Within G₀W₀@r2SCAN (with r2SCAN's spin-orbit coupling added), ZrRb$_2$S$_3$ [#63] is found to have a minimum vertical band gap from one-shot GW with spin-orbit coupling of 3.35 eV and a calculated E$_g$,dir − E$_g$ (G0W0+SOC) of 0.00 eV. Within G₀W₀@r2SCAN (with r2SCAN's spin-orbit coupling added), monoclinic ZnCdCaP2 [P2_1/m] is found to have a minimum vertical band gap from one-shot GW with spin-orbit coupling of 1.59 eV and a calculated E$_g$,dir − E$_g$ (G0W0+SOC) of 0.00 eV. Zn$_3$Te$_2$I$_2$ [#115] was studied in G₀W₀@r2SCAN (with r2SCAN's spin-orbit coupling added), where its minimum vertical band gap from one-shot GW with spin-orbit coupling equals 2.92 eV and its calculated E$_g$,dir − E$_g$ (G0W0+SOC) equals 0.00 eV. Within G₀W₀@r2SCAN (with r2SCAN's spin-orbit coupling added), AuNa$_3$S$_2$ [#167] is found to have a minimum vertical band gap from one-shot GW with spin-orbit coupling of 4.71 eV and a calculated E$_g$,dir − E$_g$ (G0W0+SOC) of 0.40 eV. Within G₀W₀@r2SCAN (with r2SCAN's spin-orbit coupling added), Al$_2$MgSe$_4$ [#166] is found to have a minimum vertical band gap from one-shot GW with spin-orbit coupling of 2.75 eV and a calculated E$_g$,dir − E$_g$ (G0W0+SOC) of 0.00 eV. Within G₀W₀@r2SCAN, MgPH [#5] is found to have a minimum vertical band gap from one-shot GW with spin-orbit coupling of 3.90 eV and a calculated E$_g$,dir − E$_g$ (G0W0+SOC) of 0.44 eV. Within G₀W₀@r2SCAN (with r2SCAN's spin-orbit coupling added), KRbCs$_3$I$_5$ [#160] is found to have a minimum vertical band gap from one-shot GW with spin-orbit coupling of 6.14 eV and a calculated E$_g$,dir − E$_g$ (G0W0+SOC) of 0.00 eV. ZnBaSbH [#156] was studied in G₀W₀@r2SCAN (with r2SCAN's spin-orbit coupling added), where its minimum vertical band gap from one-shot GW with spin-orbit coupling equals 2.02 eV and its calculated E$_g$,dir − E$_g$ (G0W0+SOC) equals 0.34 eV. Within G₀W₀@r2SCAN (with r2SCAN's spin-orbit coupling added), Tl2Cd2TeO6 [C2/m] is found to have a minimum vertical band gap from one-shot GW with spin-orbit coupling of 2.84 eV and a calculated E$_g$,dir − E$_g$ (G0W0+SOC) of 0.34 eV. Within G₀W₀@r2SCAN (with r2SCAN's spin-orbit coupling added), Sn$_2$ZnCaP$_4$ [#82] is found to have a minimum vertical band gap from one-shot GW with spin-orbit coupling of 1.51 eV and a calculated E$_g$,dir − E$_g$ (G0W0+SOC) of 0.00 eV. Ca3In2N4 [C2/c] was studied in G₀W₀@r2SCAN (with r2SCAN's spin-orbit coupling added), where its minimum vertical band gap from one-shot GW with spin-orbit coupling equals 2.01 eV and its calculated E$_g$,dir − E$_g$ (G0W0+SOC) equals 0.00 eV. Sr$_2$OI$_2$ [#72] was studied in G₀W₀@r2SCAN (with r2SCAN's spin-orbit coupling added), where its minimum vertical band gap from one-shot GW with spin-orbit coupling equals 5.14 eV and its calculated E$_g$,dir − E$_g$ (G0W0+SOC) equals 0.00 eV. NaKTe [#62] was studied in G₀W₀@r2SCAN (with r2SCAN's spin-orbit coupling added), where its minimum vertical band gap from one-shot GW with spin-orbit coupling equals 3.71 eV and its calculated E$_g$,dir − E$_g$ (G0W0+SOC) equals 0.00 eV. LiSi2P3 [Cc] was studied in G₀W₀@r2SCAN, where its minimum vertical band gap from one-shot GW with spin-orbit coupling equals 1.74 eV and its calculated E$_g$,dir − E$_g$ (G0W0+SOC) equals 0.08 eV. Within G₀W₀@r2SCAN (with r2SCAN's spin-orbit coupling added), CsGeSiH [#156] is found to have a minimum vertical band gap from one-shot GW with spin-orbit coupling of 2.12 eV and a calculated E$_g$,dir − E$_g$ (G0W0+SOC) of 0.00 eV. Within G₀W₀@r2SCAN (without spin-orbit coupling, for such light atoms), K2F3 [I4/mmm] is found to have a minimum vertical band gap from one-shot GW with spin-orbit coupling of 5.39 eV and a calculated E$_g$,dir − E$_g$ (G0W0+SOC) of 0.02 eV. Cs2GaBiH2 [Imm2] was studied in G₀W₀@r2SCAN (with r2SCAN's spin-orbit coupling added), where its minimum vertical band gap from one-shot GW with spin-orbit coupling equals 2.04 eV and its calculated E$_g$,dir − E$_g$ (G0W0+SOC) equals 0.04 eV. Within G₀W₀@r2SCAN (with r2SCAN's spin-orbit coupling added), Na2Pb2O3 [I213] is found to have a minimum vertical band gap from one-shot GW with spin-orbit coupling of 1.82 eV and a calculated E$_g$,dir − E$_g$ (G0W0+SOC) of 0.01 eV. Cs2TeI6 [Fm-3m] was studied in G₀W₀@r2SCAN (with r2SCAN's spin-orbit coupling added), where its minimum vertical band gap from one-shot GW with spin-orbit coupling equals 2.48 eV and its calculated E$_g$,dir − E$_g$ (G0W0+SOC) equals 0.46 eV. InRbH$_4$ [#88] was studied in G₀W₀@r2SCAN (with r2SCAN's spin-orbit coupling added), where its minimum vertical band gap from one-shot GW with spin-orbit coupling equals 6.93 eV and its calculated E$_g$,dir − E$_g$ (G0W0+SOC) equals 0.30 eV. BiCsO$_2$ [#15] was studied in G₀W₀@r2SCAN (with r2SCAN's spin-orbit coupling added), where its minimum vertical band gap from one-shot GW with spin-orbit coupling equals 3.98 eV and its calculated E$_g$,dir − E$_g$ (G0W0+SOC) equals 0.02 eV. Bi$_3$Ba$_4$RbO [#140] was studied in G₀W₀@r2SCAN (with r2SCAN's spin-orbit coupling added), where its minimum vertical band gap from one-shot GW with spin-orbit coupling equals 1.58 eV and its calculated E$_g$,dir − E$_g$ (G0W0+SOC) equals 0.08 eV. barium hexafluoroplumbate [#148] was studied in G₀W₀@r2SCAN (with r2SCAN's spin-orbit coupling added), where its minimum vertical band gap from one-shot GW with spin-orbit coupling equals 7.04 eV and its calculated E$_g$,dir − E$_g$ (G0W0+SOC) equals 0.09 eV. Within G₀W₀@r2SCAN (with r2SCAN's spin-orbit coupling added), LiSbS$_2$ [#148] is found to have a minimum vertical band gap from one-shot GW with spin-orbit coupling of 2.69 eV and a calculated E$_g$,dir − E$_g$ (G0W0+SOC) of 0.39 eV.